{"formula": "Mg8SeSTe6", "sg": "Pm", "case": "+1% uniaxial strain along [010]", "xc": "r²SCAN", "remark": "without LO-TO splitting", "highest zone-center phonon [cm-1]": 312}
{"formula": "Pb8S3SeTe4", "sg": "R-3m", "xc": "rev-vdW-DF2", "electron effective mass [m_e]": 0.13}
{"formula": "Ti2Ge", "sg": "I4/mcm", "xc": "r²SCAN", "density [g/cm³]": 5.772, "mean distance to the nearest neighbour [Å]": 2.616, "lattice constant a [Å]": 6.178, "lattice constant c [Å]": 5.076, "mean distance from the Ti site to its 15 nearest neighbours [Å]": 3.023}
{"formula": "K3InBr4", "sg": "I4/mmm", "xc": "LDA", "elastic constant C13 [GPa]": 6.13, "elastic constant C33 [GPa]": 53.36, "elastic constant C44 [GPa]": 3.79, "Poisson's ratio (Hill average)": 0.323, "longitudinal speed of sound in a polycrystal [km/s]": 3.096, "transverse speed of sound in a polycrystal [km/s]": 1.583}